Simulation summary

Crystal & Symmetry & Method & Remark & Highest-frequency Γ mode without LO–TO splitting [1/cm] \\
\hline
SrMgPt$_2$Al & I$\bar{4}$m2, tetragonal & SevenNet-0 (machine-learned potential) & without LO-TO splitting & 274 \\
Cs2SnCl3I & I4mm & DFT (PBEsol) & without LO-TO splitting & 175 \\
alpha-ThSi2-type LaSi$_2$ & - & DFT (PBEsol) & without LO-TO splitting & 419 \\
SrHfPtAs$_2$ & I$\bar{4}$m2, tetragonal & DFT (r2SCAN) & without LO-TO splitting & 212 \\
IrCoZnGa & F-43m & DFT (PBEsol) & without LO-TO splitting & 231 \\
RbBrF2 & P63/mmc & DFT (r2SCAN) & without LO-TO splitting & 503 \\
InTe & R-3m & r2SCAN+D3(BJ) & without LO-TO splitting & 206 \\
Sn3Ge2Pb7 & Cm & DFT (PBEsol) & without LO-TO splitting & 188 \\